Simulation summary

DFT-LDA run on ordered Mg0.5Zn0.5BeS2 (P-42m), (001) in-plane biaxial strain of +2% finished: elastic strain energy = 4.410 meV atom⁻¹, direction-averaged in-plane stress σip (positive for tension) = 2.101 GPa
OFR2 run on Ag2Ga2S3Te (C2), -1.5% biaxial strain in the (010) plane finished: elastic strain energy = 1.966 meV atom⁻¹, direction-averaged in-plane stress σip (positive for tension) = -0.932 GPa
MS2 run on CuAu-I ordered In0.5Ga0.5As, uniaxial [001] strain of +3% finished: elastic strain energy = 5.435 meV atom⁻¹, uniaxial stress (tension positive) = 2.351 GPa
r2SCAN meta-GGA run on rhombohedral BaTiO3 (R3m), (10-10) in-plane biaxial strain of +2% finished: elastic strain energy = 5.699 meV atom⁻¹, direction-averaged in-plane stress σip (positive for tension) = 3.760 GPa